Calculated properties

According to r²SCAN, TlV5 (Cmmm, #65) has a volume of 15 Å³/atom.

According to HSE06, B4P2AsSb (Cm) has a volume of 13 Å³/atom.

According to vdW-DF3-opt2, Nb2FePtSn2 (I-42d) has a volume of 19 Å³/atom.

According to PBEsol, AlC2Hf3Ta2 (Cm, #8) has a volume of 16 Å³/atom.